First-principles data

Compound	Functional	Remark	Result
pseudomorphic Co on Ta(110)	DFT (PBEsol)	the same calculation in r2SCAN+rVV10 missed its lab check on wetting	layer 1 addition energy per atom, relative to the equilibrium bulk metal (negative: wets) 0.11 eV; energy cost per atom of growing monolayer 2 from strain-free bulk metal 0.61 eV; energy cost per atom of growing monolayer 3 from strain-free bulk metal 0.48 eV; difference in surface energy between the 1 ML-covered and clean substrate, film atoms referenced to the bulk metal 0.23 J/m^2; first-layer binding energy per atom with respect to isolated gas-phase atoms (positive if bound) 5.71 eV; energy change per atom on swapping the first monolayer with the substrate's outermost layer 0.11 eV
pseudomorphic Ir film on Ta(110)	rev-vdW-DF2	the same calculation in r2SCAN+rVV10 missed its lab check on wetting	layer 1 addition energy per atom, relative to the equilibrium bulk metal (negative: wets) -0.50 eV; energy cost per atom of growing monolayer 2 from strain-free bulk metal 0.76 eV; energy cost per atom of growing monolayer 3 from strain-free bulk metal 0.32 eV; difference in surface energy between the 1 ML-covered and clean substrate, film atoms referenced to the bulk metal -1.05 J/m^2; first-layer binding energy per atom with respect to isolated gas-phase atoms (positive if bound) 8.21 eV; energy change per atom on swapping the first monolayer with the substrate's outermost layer 0.05 eV
pseudomorphic Al film on Pd(111)	r2SCAN+rVV10	this method missed its lab check on wetting; the program warned about an electronic state; the slab's magnetism may be an artefact	layer 1 addition energy per atom, relative to the equilibrium bulk metal (negative: wets) -1.07 eV; energy cost per atom of growing monolayer 2 from strain-free bulk metal -0.13 eV; energy cost per atom of growing monolayer 3 from strain-free bulk metal 0.06 eV; difference in surface energy between the 1 ML-covered and clean substrate, film atoms referenced to the bulk metal -2.61 J/m^2; first-layer binding energy per atom with respect to isolated gas-phase atoms (positive if bound) 4.81 eV; energy change per atom on swapping the first monolayer with the substrate's outermost layer -0.79 eV
pseudomorphic Rh film on Ta(100)	DFT (PBEsol)	the same calculation in r2SCAN+rVV10 missed its lab check on wetting	layer 1 addition energy per atom, relative to the equilibrium bulk metal (negative: wets) -1.43 eV; energy cost per atom of growing monolayer 2 from strain-free bulk metal 0.68 eV; energy cost per atom of growing monolayer 3 from strain-free bulk metal 0.23 eV; difference in surface energy between the 1 ML-covered and clean substrate, film atoms referenced to the bulk metal -2.12 J/m^2; first-layer binding energy per atom with respect to isolated gas-phase atoms (positive if bound) 8.10 eV; energy change per atom on swapping the first monolayer with the substrate's outermost layer 1.00 eV
pseudomorphic Pd film on Pt(100)	rev-vdW-DF2	the same calculation in r2SCAN+rVV10 missed its lab check on wetting	layer 1 addition energy per atom, relative to the equilibrium bulk metal (negative: wets) -0.19 eV; energy cost per atom of growing monolayer 2 from strain-free bulk metal -0.01 eV; energy cost per atom of growing monolayer 3 from strain-free bulk metal 0.01 eV; difference in surface energy between the 1 ML-covered and clean substrate, film atoms referenced to the bulk metal -0.40 J/m^2; first-layer binding energy per atom with respect to isolated gas-phase atoms (positive if bound) 4.22 eV; energy change per atom on swapping the first monolayer with the substrate's outermost layer 0.12 eV
pseudomorphic Mo on monolayer MoS2	r2SCAN+rVV10	this method missed its lab check on wetting	layer 1 addition energy per atom, relative to the equilibrium bulk metal (negative: wets) 2.57 eV; energy cost per atom of growing monolayer 2 from strain-free bulk metal 0.02 eV; energy cost per atom of growing monolayer 3 from strain-free bulk metal 0.64 eV; difference in surface energy between the 1 ML-covered and clean substrate, film atoms referenced to the bulk metal 4.73 J/m^2; first-layer binding energy per atom with respect to isolated gas-phase atoms (positive if bound) 3.41 eV
pseudomorphic Rh film on Zr(0001)	r2SCAN+rVV10	this method missed its lab check on wetting; the slab's magnetism may be an artefact	layer 1 addition energy per atom, relative to the equilibrium bulk metal (negative: wets) -0.68 eV; energy cost per atom of growing monolayer 2 from strain-free bulk metal 1.45 eV; energy cost per atom of growing monolayer 3 from strain-free bulk metal 0.49 eV; difference in surface energy between the 1 ML-covered and clean substrate, film atoms referenced to the bulk metal -1.20 J/m^2; first-layer binding energy per atom with respect to isolated gas-phase atoms (positive if bound) 6.47 eV; energy change per atom on swapping the first monolayer with the substrate's outermost layer -0.24 eV
pseudomorphic Pd film on Os(0001)	DFT (PBEsol)	the same calculation in r2SCAN+rVV10 missed its lab check on wetting	layer 1 addition energy per atom, relative to the equilibrium bulk metal (negative: wets) -0.59 eV; energy cost per atom of growing monolayer 2 from strain-free bulk metal -0.05 eV; energy cost per atom of growing monolayer 3 from strain-free bulk metal 0.06 eV; difference in surface energy between the 1 ML-covered and clean substrate, film atoms referenced to the bulk metal -1.46 J/m^2; first-layer binding energy per atom with respect to isolated gas-phase atoms (positive if bound) 5.03 eV; energy change per atom on swapping the first monolayer with the substrate's outermost layer 1.21 eV
pseudomorphic Ti film on Rh(100)	RPBE	the same calculation in r2SCAN+rVV10 missed its lab check on wetting	layer 1 addition energy per atom, relative to the equilibrium bulk metal (negative: wets) -0.62 eV; energy cost per atom of growing monolayer 2 from strain-free bulk metal -0.01 eV; energy cost per atom of growing monolayer 3 from strain-free bulk metal 0.03 eV; difference in surface energy between the 1 ML-covered and clean substrate, film atoms referenced to the bulk metal -1.33 J/m^2; first-layer binding energy per atom with respect to isolated gas-phase atoms (positive if bound) 5.43 eV; energy change per atom on swapping the first monolayer with the substrate's outermost layer -1.06 eV
pseudomorphic V on W(100)	rev-vdW-DF2	the same calculation in r2SCAN+rVV10 missed its lab check on wetting	layer 1 addition energy per atom, relative to the equilibrium bulk metal (negative: wets) -0.77 eV; energy cost per atom of growing monolayer 2 from strain-free bulk metal -0.07 eV; energy cost per atom of growing monolayer 3 from strain-free bulk metal -0.13 eV; difference in surface energy between the 1 ML-covered and clean substrate, film atoms referenced to the bulk metal -1.23 J/m^2; energy change per atom on swapping the first monolayer with the substrate's outermost layer 0.56 eV
pseudomorphic Cu on bare TiN(111), ending in Ti	DFT (PBEsol)	the same calculation in r2SCAN+rVV10 missed its lab check on wetting; the slab's magnetism may be an artefact	layer 1 addition energy per atom, relative to the equilibrium bulk metal (negative: wets) -0.15 eV; energy cost per atom of growing monolayer 2 from strain-free bulk metal 0.36 eV; energy cost per atom of growing monolayer 3 from strain-free bulk metal 0.39 eV; difference in surface energy between the 1 ML-covered and clean substrate, film atoms referenced to the bulk metal -0.31 J/m^2; first-layer binding energy per atom with respect to isolated gas-phase atoms (positive if bound) 4.22 eV
Ag grown pseudomorphically on clean TiN(111) with Ti termination	RPBE	the same calculation in r2SCAN+rVV10 missed its lab check on wetting; the slab's magnetism may be an artefact	layer 1 addition energy per atom, relative to the equilibrium bulk metal (negative: wets) -0.62 eV; energy cost per atom of growing monolayer 2 from strain-free bulk metal -0.05 eV; energy cost per atom of growing monolayer 3 from strain-free bulk metal 0.03 eV; difference in surface energy between the 1 ML-covered and clean substrate, film atoms referenced to the bulk metal -1.28 J/m^2; first-layer binding energy per atom with respect to isolated gas-phase atoms (positive if bound) 2.63 eV
pseudomorphic Co film on Nb(110)	DFT (PBEsol)	the same calculation in r2SCAN+rVV10 missed its lab check on wetting	layer 1 addition energy per atom, relative to the equilibrium bulk metal (negative: wets) 0.31 eV; energy cost per atom of growing monolayer 2 from strain-free bulk metal 0.56 eV; energy cost per atom of growing monolayer 3 from strain-free bulk metal 0.49 eV; difference in surface energy between the 1 ML-covered and clean substrate, film atoms referenced to the bulk metal 0.65 J/m^2; first-layer binding energy per atom with respect to isolated gas-phase atoms (positive if bound) 5.51 eV; energy change per atom on swapping the first monolayer with the substrate's outermost layer 0.02 eV
pseudomorphic Re film on Ag(110)	r2SCAN+rVV10	this method missed its lab check on wetting	layer 1 addition energy per atom, relative to the equilibrium bulk metal (negative: wets) 3.87 eV; energy cost per atom of growing monolayer 2 from strain-free bulk metal -0.83 eV; energy cost per atom of growing monolayer 3 from strain-free bulk metal 0.02 eV; difference in surface energy between the 1 ML-covered and clean substrate, film atoms referenced to the bulk metal 5.27 J/m^2; first-layer binding energy per atom with respect to isolated gas-phase atoms (positive if bound) 4.09 eV; energy change per atom on swapping the first monolayer with the substrate's outermost layer -0.83 eV
pseudomorphic Ni on Ag(100)	r2SCAN+rVV10	this method missed its lab check on wetting	layer 1 addition energy per atom, relative to the equilibrium bulk metal (negative: wets) 1.22 eV; energy cost per atom of growing monolayer 2 from strain-free bulk metal -0.01 eV; energy cost per atom of growing monolayer 3 from strain-free bulk metal 0.14 eV; difference in surface energy between the 1 ML-covered and clean substrate, film atoms referenced to the bulk metal 2.36 J/m^2; first-layer binding energy per atom with respect to isolated gas-phase atoms (positive if bound) 3.62 eV; energy change per atom on swapping the first monolayer with the substrate's outermost layer -0.52 eV
epitaxial Zn film lattice-matched in plane to single-layer WS2	rev-vdW-DF2	the same calculation in r2SCAN+rVV10 missed its lab check on wetting; a layer relaxed to another structure in this method	layer 1 addition energy per atom, relative to the equilibrium bulk metal (negative: wets) 0.66 eV; energy cost per atom of growing monolayer 2 from strain-free bulk metal 0.28 eV; difference in surface energy between the 1 ML-covered and clean substrate, film atoms referenced to the bulk metal 1.22 J/m^2; first-layer binding energy per atom with respect to isolated gas-phase atoms (positive if bound) 0.44 eV
pseudomorphic Ni film on Re(0001)	r2SCAN+rVV10	this method missed its lab check on wetting	layer 1 addition energy per atom, relative to the equilibrium bulk metal (negative: wets) -0.06 eV; energy cost per atom of growing monolayer 2 from strain-free bulk metal 0.28 eV; energy cost per atom of growing monolayer 3 from strain-free bulk metal 0.27 eV; difference in surface energy between the 1 ML-covered and clean substrate, film atoms referenced to the bulk metal -0.14 J/m^2; first-layer binding energy per atom with respect to isolated gas-phase atoms (positive if bound) 4.91 eV; energy change per atom on swapping the first monolayer with the substrate's outermost layer 0.67 eV
pseudomorphic Au on Ti(0001)	r2SCAN+rVV10	this method missed its lab check on wetting; the slab's magnetism may be an artefact	layer 1 addition energy per atom, relative to the equilibrium bulk metal (negative: wets) -0.81 eV; energy cost per atom of growing monolayer 2 from strain-free bulk metal -0.07 eV; energy cost per atom of growing monolayer 3 from strain-free bulk metal 0.10 eV; difference in surface energy between the 1 ML-covered and clean substrate, film atoms referenced to the bulk metal -1.74 J/m^2; first-layer binding energy per atom with respect to isolated gas-phase atoms (positive if bound) 4.62 eV; energy change per atom on swapping the first monolayer with the substrate's outermost layer 0.60 eV
epitaxial Os film lattice-matched in plane to single-layer WS2	rev-vdW-DF2	the same calculation in r2SCAN+rVV10 missed its lab check on wetting	layer 1 addition energy per atom, relative to the equilibrium bulk metal (negative: wets) 3.87 eV; energy cost per atom of growing monolayer 2 from strain-free bulk metal 0.47 eV; energy cost per atom of growing monolayer 3 from strain-free bulk metal 0.81 eV; difference in surface energy between the 1 ML-covered and clean substrate, film atoms referenced to the bulk metal 7.11 J/m^2; first-layer binding energy per atom with respect to isolated gas-phase atoms (positive if bound) 4.84 eV
pseudomorphic Mo on W(100)	rev-vdW-DF2	the same calculation in r2SCAN+rVV10 missed its lab check on wetting	layer 1 addition energy per atom, relative to the equilibrium bulk metal (negative: wets) -0.44 eV; energy cost per atom of growing monolayer 2 from strain-free bulk metal 0.00 eV; energy cost per atom of growing monolayer 3 from strain-free bulk metal -0.02 eV; difference in surface energy between the 1 ML-covered and clean substrate, film atoms referenced to the bulk metal -0.71 J/m^2; first-layer binding energy per atom with respect to isolated gas-phase atoms (positive if bound) 7.20 eV; energy change per atom on swapping the first monolayer with the substrate's outermost layer 0.41 eV
pseudomorphic Pd on Nb(110)	RPBE	the same calculation in r2SCAN+rVV10 missed its lab check on wetting; this method wrongly makes the bulk metal magnetic	layer 1 addition energy per atom, relative to the equilibrium bulk metal (negative: wets) -1.01 eV; energy cost per atom of growing monolayer 2 from strain-free bulk metal 0.25 eV; energy cost per atom of growing monolayer 3 from strain-free bulk metal 0.13 eV; difference in surface energy between the 1 ML-covered and clean substrate, film atoms referenced to the bulk metal -2.07 J/m^2
pseudomorphic Ru film on Ni(100)	r2SCAN+rVV10	this method missed its lab check on wetting	layer 1 addition energy per atom, relative to the equilibrium bulk metal (negative: wets) 0.60 eV; energy cost per atom of growing monolayer 2 from strain-free bulk metal 0.72 eV; energy cost per atom of growing monolayer 3 from strain-free bulk metal 0.51 eV; difference in surface energy between the 1 ML-covered and clean substrate, film atoms referenced to the bulk metal 1.61 J/m^2; first-layer binding energy per atom with respect to isolated gas-phase atoms (positive if bound) 6.07 eV; energy change per atom on swapping the first monolayer with the substrate's outermost layer -0.01 eV
pseudomorphically strained Co thin film on an adsorbate-free TiN(100) substrate	DFT (PBEsol)	the same calculation in r2SCAN+rVV10 missed its lab check on wetting	layer 1 addition energy per atom, relative to the equilibrium bulk metal (negative: wets) 1.56 eV; energy cost per atom of growing monolayer 2 from strain-free bulk metal -0.25 eV; energy cost per atom of growing monolayer 3 from strain-free bulk metal 0.17 eV; difference in surface energy between the 1 ML-covered and clean substrate, film atoms referenced to the bulk metal 2.79 J/m^2; first-layer binding energy per atom with respect to isolated gas-phase atoms (positive if bound) 4.26 eV
pseudomorphic Al on bare TiC(100)	rev-vdW-DF2	the same calculation in r2SCAN+rVV10 missed its lab check on wetting	layer 1 addition energy per atom, relative to the equilibrium bulk metal (negative: wets) -0.39 eV; energy cost per atom of growing monolayer 2 from strain-free bulk metal -0.11 eV; energy cost per atom of growing monolayer 3 from strain-free bulk metal 0.27 eV; difference in surface energy between the 1 ML-covered and clean substrate, film atoms referenced to the bulk metal -0.67 J/m^2; first-layer binding energy per atom with respect to isolated gas-phase atoms (positive if bound) 3.74 eV